Calculated properties

Calculations on the monoclinic InGaTe₃(0 1 0) surface [P2₁/c] (8.1-Å-thick slab) with HSEsol+SOC yield a calculated energy gap of 1.6 eV.
With r2SCAN-L, we obtain for rhombohedral ScInO [R3̄m] a calculated energy gap of 0.0 eV.
Calculations on the monoclinic Ga₄AlP₃Sb₂(0 1 0) surface [Cm] (4.0-Å-thick slab) with HSEsol+SOC yield a calculated energy gap of 2.2 eV.
Calculations on La4AlIn3O4 [I4mm] with r2SCAN yield a calculated energy gap of 0.0 eV.
Calculations on orthorhombic ThPt₂Si₂ [Fmmm] with r2SCAN+SOC yield a calculated energy gap of 0.0 eV.
With HSE06, we obtain for the (010) surface of MgCd2Te3 [Cc] (20.6 Å film) a calculated energy gap of 2.3 eV.
Calculations on the (100) surface of La2Rh2Au [P4/mbm] (3.7 Å film) with PBEsol+DMFT yield a calculated energy gap of 0.0 eV.
Calculations on the (110) surface of TiNb [P4/mmm] (12.1 Å film) with HSE12 yield a calculated energy gap of 0.0 eV.